Simulation summary

a-InGaZnO4 model prepared by cooling at 3 K/ps, Zn atom (neighbours O at 1.84, 1.88 and 2.01 Å; nearest metal Ga at 3.13 Å; 2.01 Å from the defect) at an O vacancy (charge +1; the missing O was bonded to 1 In, 1 Ga and 1 Zn; nearest metals In at 2.0 Å, Zn at 2.0 Å, Ga at 2.6 Å, Ga at 3.2 Å and In at 3.8 Å)
functional: HSE06 on r²SCAN geometries
remark: a learned potential made the glass; it may ionize in a larger cell; this form is never the stable one in HSE06
net s spin on the atom (in its PAW sphere): 0.009 electrons
net p spin on the atom (in its PAW sphere): 0.011 electrons
net d spin on the atom (in its PAW sphere): 0.005 electrons

amorphous In-Ga-Zn-O (In:Ga:Zn = 1:3:6), Zn atom (neighbours O at 1.90, 1.94, 2.02 and 2.04 Å; nearest metal Ga at 2.88 Å; 4.12 Å from the defect) at interstitial H (charge 0; as H on metal; nearest metals Zn at 1.7 Å, In at 2.3 Å, Zn at 2.5 Å, Ga at 2.6 Å and Ga at 3.2 Å)
functional: LAK on r²SCAN geometries
remark: a learned potential made the glass; the structure isn't a minimum in HSE06; this form is never the stable one in HSE06
net s spin on the atom (in its PAW sphere): 0.000 electrons
net p spin on the atom (in its PAW sphere): 0.006 electrons
net d spin on the atom (in its PAW sphere): 0.017 electrons